CdC<sub>6</sub>O<sub>4</sub>Cl<sub>2</sub>·3H<sub>2</sub>O [C2/c], CB electrons by r2SCAN with spin–orbit coupling (remark: The undoped crystal's own electrons and holes change the coefficient by 10 μV/K or more up to 10¹⁸ per cm³ at 900 K, and the second set's often at heavier doping and lower temperature too. Those values hang on the gap, and on giving electrons and holes the same relaxation time. r2SCAN usually makes a gap too narrow. HSE06 gives these bands a gap of 2.11 eV; The electrons are so heavy that they may hop rather than move in bands, which the calculation assumes) -> Seebeck coefficient at 300 K (doping 1e+21 per cm³) -97 μV/K
AgCd<sub>2</sub>InS<sub>4</sub> [Cm] by GW (G₀W₀@r2SCAN) -> calculated band gap 1.5 eV
GaIr<sub>2</sub>La<sub>2</sub> [C2/c] by r2SCAN -> quadrupole coupling size (Ir) 745 MHz, highest NQR line (Ir) 404 MHz
O<sub>6</sub>Sb<sub>2</sub>Zn [P4<sub>2</sub>/mnm], W<sub>Sb</sub> center by r2SCAN with HSE06 band edges (remark: further charges may be stable) -> transition level above valence band (+1/0) 2.61 eV, transition level below conduction band (+1/0) 0.16 eV